{"formula": "Ru2Co", "sg": "P-3m1", "case": "(0001) surface, 6.3 Å film", "xc": "LDA", "magnetization M [μ_B/atom]": 0.20}
{"formula": "rhombohedral SrPuO4", "sg": "R-3m", "case": "(11-20) slab, 5.8 Å film", "xc": "r2SCAN", "magnetization M [μ_B/atom]": 0.33}
{"formula": "UCoGe", "sg": "Pnma", "case": "(010) surface, 8.7 Å film", "xc": "r2SCAN", "remark": "doubtful", "magnetization M [μ_B/atom]": 0.49}
{"formula": "CoPt5", "case": "(110) film, about 8 Å thick ({100} on the underlying cubic axes), with Ir for the outermost Co", "xc": "r2SCAN", "magnetization M [μ_B/atom]": 0.39}
{"formula": "orthorhombic Rh3NiPt3", "sg": "Cmcm", "xc": "r2SCAN", "magnetization M [μ_B/atom]": 0.40}
{"formula": "PuBr3-type NdBr3", "case": "nanosheet, 2 layers", "xc": "r²SCAN+D3(BJ)", "magnetization M [μ_B/atom]": 0.75}
{"formula": "monoclinic Pt2Pd2Ni5", "sg": "C2/m", "xc": "PBEsol", "magnetization M [μ_B/atom]": 0.55}
{"formula": "monoclinic PtV2Se6", "sg": "C2/m", "case": "nanosheet, 1 layer", "xc": "r2SCAN", "magnetization M [μ_B/atom]": 0.26}
{"formula": "tetragonal Ti4CoPd", "sg": "P4/mmm", "xc": "WC", "magnetization M [μ_B/atom]": 0.07}
{"formula": "triclinic Fe6PdPt3Ni4", "sg": "P1", "xc": "HSE06", "remark": "doubtful: the cells may be in different spin or electronic states, so their differences needn't come from the stated change", "magnetization M [μ_B/atom]": 1.70}
{"formula": "monoclinic CrTe2I", "sg": "C2/m", "case": "nanosheet, 2 layers", "xc": "HISS", "magnetization M [μ_B/atom]": 0.75}
{"formula": "rhombohedral V7Fe6", "sg": "R-3m", "case": "(10-11) slab, 8.0 Å film", "xc": "r2SCAN", "remark": "doubtful", "magnetization M [μ_B/atom]": 1.15}